Q: What does DD-PBE0 on HSE06 geometries give for the point defect Ni_C in C (Fd-3m) (charge 0, spin 1, about C3v symmetry, nucleus: C with 3 C at 1.51 Å and 1 Ni at 1.77 Å, 1.77 Å from the atom with the most spin)?
A: The isotropic ¹³C hyperfine coupling constant is -9.02 MHz, the b(¹³C) (where A∥ = a + 2b) is -1.66 MHz and the net spin within the atom's Voronoi cell is -0.028 electrons.

Task: estimate the hybrid DFT (HSE06) result for Cl_C–Ti_Si in 4H-SiC (P63mc) (4H polytype, charge +1, spin 1, on the quasi-cubic site of C and the quasi-cubic site of Si, about Cs symmetry, nucleus: C with 4 Si at 1.87 to 1.89 Å, 5.98 Å from the atom with the most spin) (remark: the ground state is unsure).
Answer: isotropic ¹³C hyperfine coupling constant 14.2 MHz, b(¹³C) (where A∥ = a + 2b) 0.71 MHz, net spin within the atom's Voronoi cell 0.027 electrons, s-orbital spin population in the atom's PAW sphere 0.004 electrons and integrated p spin density inside the atomic PAW sphere 0.005 electrons